Calculated properties

## diamond-cubic Ge, Cd substitutional, at the measured lattice, charge -1, spin 1/2, about Cs symmetry, nucleus: Ge with 4 Ge at 2.43 to 2.46 Å, 6.28 Å from the atom with the most spin
PBEsol on HSE06 geometries results
remark: probably depends on the cell's size; sensitive to the k-mesh; the isotropic part lacks core polarization
isotropic ⁷³Ge hyperfine coupling a: -1.62 MHz
axial ⁷³Ge hyperfine coupling b (A∥ = a + 2b): -0.84 MHz